Simulation summary

Formula & Case & Theory & Remark & Oxygen-17 quadrupolar coupling C_Q [MHz] & Quadrupolar asymmetry parameter ηQ \\
\hline
a-InGaZnO4 cooled at a rate of 3 × 10¹² K/s & O atom (bonded to 1 Ga and 3 Zn; 3.05 Å from the defect) at an O vacancy holding one H (charge +1; as H on metal; the missing O was bonded to 2 In and 1 Zn; nearest metals Zn at 1.8 Å, In at 2.1 Å, In at 2.1 Å, Ga at 3.3 Å and Zn at 3.5 Å) & DFT-r2SCAN & such values missed their lab check; a learned potential made the glass & -2.46 & 0.82 \\